GFN1-xTB (tight binding) run on Si6C [No. 160], uniaxially strained by -2.25% along [11-20], zero transverse strain finished: density of states N(E) averaged over approximately E_F ± 0.4 eV = 0.096 states/eV per atom, energy difference ΔE with respect to the unstrained lattice = 4.272 meV atom⁻¹, uniaxial tensile stress (negative in compression) = -3.318 GPa